Calculated properties

| formula | symmetry | functional | V/N [Å3/atom] |
|---|---|---|---|
| TiFeNiZn | F4̄3m | WC | 12 |